Crystal  Space group  Functional  Remark  Calculated band gap with spin-orbit coupling [eV]
La$_2$TiPt$_4$Si$_3$  P-4m2  r2SCAN meta-GGA  -  0.00
Sc$_6$AsP$_2$Te$_3$  C2/m  r2SCAN meta-GGA  -  0.00
Mg$_2$SnBi  P1  r2SCAN+rVV10  -  0.00
Ho$_3$Os$_4$Ge$_{13}$  Pm-3n  r2SCAN meta-GGA  4f levels left out  0.00
HfTi$_2$Se$_4$  C2/m  r2SCAN meta-GGA  -  0.00
Y$_5$Ga$_2$Sb  I4/mcm  r2SCAN meta-GGA  -  0.00
CaIrIn  Pnma  r2SCAN meta-GGA  -  0.00
Ho6CoBi2  P-62m  r2SCAN+rVV10  4f levels left out  0.00
Sr$_3$Mn$_2$IrO$_9$  P-3m1  r2SCAN+U  -  0.00
Ru$_5$Pt  P-62m  r2SCAN meta-GGA  -  0.00
TiTaGe$_2$As$_2$  P4mm  r2SCAN meta-GGA  -  0.00
NaCuTe$_2$Se$_4$  I-42m  HSE06 hybrid DFT  -  0.00
Ta3Nb4Co6  R-3m  r2SCAN meta-GGA  -  0.00
Ba$_3$Pd$_2$Sb$_4$  C2/m  r2SCAN+rVV10  -  0.00
Hf$_3$Ti$_2$Sn$_3$  P6$_3$/mcm  r2SCAN meta-GGA  -  0.00
Sc$_2$GeTe  R-3m  HSE06 hybrid DFT  -  0.00